r2SCAN+rVV10+SOC predicts that a Cd_{V} center in C15 TaV2 in Fd-3m, no. 227 (1 out of 16) has a density of electronic states g(E) within roughly 0.4 eV on either side of the Fermi level of 0.850 states/eV per atom. PBEsol predicts that Co5Cu3Al2 in Pm, no. 6 has a density of electronic states g(E) within roughly 0.4 eV on either side of the Fermi level of 1.018 states/eV per atom, a spin polarisation in the vicinity of the Fermi level of -56.02 %, a largest on-site spin moment of 1.640 Bohr magnetons and a ΔH_mix relative to Cu4Al (R-3m) and Co4Al (R-3m) of 83.31 meV/atom. r2SCAN gives PdNb2S6 in C2/m, no. 12 a density of electronic states g(E) within roughly 0.4 eV on either side of the Fermi level of 0.131 states/eV per atom. r2SCAN gives a Bi_{Sn} center in HfPd9Sn2 in P4/mmm, no. 123 (1 out of 4) a density of electronic states g(E) within roughly 0.4 eV on either side of the Fermi level of 0.255 states/eV per atom. r2SCAN+SOC gives a neutral V_{Ta} center (site 2 of 2) in Ta3Mo5 in P4/mmm, no. 123 (32-atom supercell) a density of electronic states g(E) within roughly 0.4 eV on either side of the Fermi level of 0.673 states/eV per atom. r2SCAN predicts that U2Sb2BiAs in P-4m2, no. 115 (remark: doubtful: the cells may be in different spin or electronic states, so their differences needn't come from the stated change) has a density of electronic states g(E) within roughly 0.4 eV on either side of the Fermi level of 0.906 states/eV per atom, a spin polarisation in the vicinity of the Fermi level of 57.18 % and a largest on-site spin moment of 2.072 Bohr magnetons. optB88-vdW gives an Ag_{Rh} center in Y3RhSi3 in P-1, no. 2 (1 out of 4) a density of electronic states g(E) within roughly 0.4 eV on either side of the Fermi level of 0.589 states/eV per atom. r2SCAN gives a neutral Vac_{C} center (next to 1 Nb and 5 Ta) in Ta3NbV2C6 in P4mm, no. 99 (48-atom supercell) a density of electronic states g(E) within roughly 0.4 eV on either side of the Fermi level of 0.439 states/eV per atom. r2SCAN+SOC predicts that Pb substituting for In (site 3 of 3) in Ca2In8Sn in Cmmm (1 in 24) has a density of electronic states g(E) within roughly 0.4 eV on either side of the Fermi level of 0.466 states/eV per atom. vdW-DF3-opt1 gives NiGeP3 in Cc a density of electronic states g(E) within roughly 0.4 eV on either side of the Fermi level of 0.303 states/eV per atom. r2SCAN+rVV10 gives HgInCl in I4/mmm a density of electronic states g(E) within roughly 0.4 eV on either side of the Fermi level of 0.073 states/eV per atom. r2SCAN+rVV10 gives MgV2O4 in I41/amd (remark: doubtful: the run may have ended in a false, metastable or unconverged electronic or spin state) a density of electronic states g(E) within roughly 0.4 eV on either side of the Fermi level of 0.447 states/eV per atom. HSE06 gives an Ag_{Mg} center in BaSrMgIn in F-43m, no. 216 (1 out of 8) a density of electronic states g(E) within roughly 0.4 eV on either side of the Fermi level of 0.691 states/eV per atom. HSE12s gives TiPt3Si3Ge in Pm, no. 6 a density of electronic states g(E) within roughly 0.4 eV on either side of the Fermi level of 0.370 states/eV per atom. WC predicts that Ag12Al5Ga in P-62m has a density of electronic states g(E) within roughly 0.4 eV on either side of the Fermi level of 0.275 states/eV per atom. PBEsol predicts that SrAuAl4Ge2 in R-3m, no. 166 has a density of electronic states g(E) within roughly 0.4 eV on either side of the Fermi level of 0.201 states/eV per atom.